Computed values

- tetragonal SnSi3 (P-4m2): r2SCAN (remark: doubtful: it includes the strain energy of another functional's geometry) ΔE_mix vs. Fd-3m Si and Fd-3m Sn 135.8 meV atom⁻¹
- cubic Sn7Si (P-43m): PBE ΔE_mix vs. Fd-3m Si and Fd-3m Sn 61.70 meV atom⁻¹